DFT results

strontium iron niobate (P4/mmm) by r2SCAN+U => iron 3d occupation number per atom 5.6, Fe 3d-band center vs. VBM (occupied states) -5.60 eV, niobium 4d occupation number per atom 2.6, Nb 4d-band center vs. VBM (occupied states) -4.61 eV, oxygen 2p occupation number per atom 5.1, O 2p-band center vs. VBM (occupied states) -2.80 eV
KCmS₂ (R-3m) by r2SCAN+rVV10 => energy above the convex hull 0.0 meV/atom, E_coh 4.88 eV per atom, D_calc 5.47 g/cm3, total moment μ_tot 0.00 μB per formula unit, heat of formation with spin-orbit effects included -2.065 eV per atom
Ga₂LaMg₂ (I4/mmm) by DFT (r2SCAN) => Fermi-level DOS projected onto La 5d orbitals (per eV per La atom) 0.71, Fermi-level DOS projected onto La 4f orbitals (per eV per La atom) 0.061, Fermi-level DOS projected onto Ga 4s orbitals (per eV per Ga atom) 0.015, Fermi-level DOS projected onto Ga 4p orbitals (per eV per Ga atom) 0.33
Ca₂SSe (R-3m) by DFT (r2SCAN) => electron effective mass m* 0.42 m_e
Ca₂GeRh₂ (Fdd2) by DFT (r2SCAN) => volume-specific absorption cross-section σ_abs/V of a small sphere in H₂O (400–700 nm) 19 μm²/μm³, volume-specific absorption cross-section σ_abs/V of a small sphere in H₂O (700–1350 nm) 5.9 μm²/μm³
C₉H₁₂N₂O₅ (P2₁) by r2SCAN+rVV10 => average QTAIM charge of C 0.25 e, average QTAIM charge of H 0.28 e, average QTAIM charge of O -0.97 e, average QTAIM charge of N -0.40 e
Ni₄Ti₃Zn₂ (P-3m1) by DFT (r2SCAN) => first-neighbor distance r(Ti–Ni) 2.46 Å, first-neighbor distance r(Ni–Zn) 2.47 Å
C₂H₈N₄O₆Zn (P-1) by r2SCAN + spin-orbit coupling => bandgap (r2SCAN, SOC included) 4.39 eV
AgBr₅MgTl₂ (Cmc2₁) by r2SCAN+rVV10 => electric field gradient Vzz at Ag 9.86 ×10²¹ V/m², silver electric field gradient (EFG) asymmetry parameter 0.70, electric field gradient Vzz at Mg 0.36 ×10²¹ V/m², magnesium electric field gradient (EFG) asymmetry parameter 0.34, size of the Mg NMR quadrupolar coupling CQ 1.75 MHz, max. NQR freq. (Mg) 0.513 MHz
O₁₄SnTi₃Y₄ (R-3m) by DFT (r2SCAN) => electron effective mass m* 2.20 m_e
CuGaMn (P6₃/mmc) by DFT (r2SCAN) => Fermi-level DOS projected onto Mn 3d orbitals (per eV per Mn atom) 0.38, Fermi-level DOS projected onto Cu 3d orbitals (per eV per Cu atom) 0.081, Fermi-level DOS projected onto Ga 4s orbitals (per eV per Ga atom) 0.034, Fermi-level DOS projected onto Ga 4p orbitals (per eV per Ga atom) 0.26
AuNb₄Ta₃ (Pmmm) by DFT (r2SCAN) => average QTAIM charge of Ta -0.02 e, average QTAIM charge of Nb 0.38 e, average QTAIM charge of Au -1.46 e
Al₂CuNi₃Zr₂ (P3m1) by DFT (r2SCAN) => unscreened free-electron (Drude) plasma energy 3.42 eV, minimum unscreened plasma energy over polarizations 2.16 eV, lowest bulk plasmon energy 15.22 eV, total solar absorptance of an opaque surface 49 %, VLT (10 nm film) 23 %, hyperbolic spectral bandwidth Δ(ħω) 0.00 eV
EuEr2S4 (Pnma) by DFT (r2SCAN) => electron effective mass m* 0.63 m_e
B₈Ta₃Ti (P6/mmm) by DFT (r2SCAN) => product of resistivity and electron mean free path along the least favourable axis 10.9 ×10⁻¹⁶ Ω m²
CaLa₃Rh₈ (R3m) by DFT (r2SCAN) => CIELAB lightness L* 81, a* coordinate in CIELAB color space 4, yellowness (b*) 7, metric chroma C*ab 8
CoCs₄O₅Rb₂Zn (Cm) by r2SCAN+U => electron effective mass m* 0.45 m_e
C₁₂H₁₂N₂O₆ (P-1) by r2SCAN+rVV10 => first-neighbor distance r(H–O) 1.03 Å, first-neighbor distance r(H–N) 1.04 Å, first-neighbor distance r(C–H) 1.08 Å, first-neighbor distance r(C–O) 1.22 Å
SrGeSe2 (Pmc21) by r2SCAN+rVV10 => electron effective mass me* along the b direction 0.26 m_e, conduction-band effective mass along a 0.43 m_e, me* along c 0.46 m_e
ScAg7 (Fm-3m) by DFT (r2SCAN) => 450 nm reflectance 73 %, 550 nm reflectance 66 %, 633 nm reflectance 66 %, 650 nm reflectance 67 %
SbSe₄Tl₅ (C2/m) by DFT (r2SCAN) => r2SCAN Eg w/o SOC 0.30 eV
RbCeNiSe3 (Cmcm) by r2SCAN+rVV10 => hole effective mass along a 4.7 m_e, hole eff. mass (c direction) 11 m_e, hole effective mass along b 29 m_e
CaCu₄Ga₂Y₂ (C2/m) by DFT (r2SCAN) => first-neighbor distance r(Cu–Ga) 2.49 Å, first-neighbor distance r(Ca–Cu) 2.85 Å, first-neighbor distance r(Y–Cu) 2.93 Å
LaSc₂Y (Fm-3m) by DFT (r2SCAN) => volume-specific absorption cross-section σ_abs/V of a small sphere in H₂O (400–700 nm) 19 μm²/μm³, volume-specific absorption cross-section σ_abs/V of a small sphere in H₂O (700–1350 nm) 6.5 μm²/μm³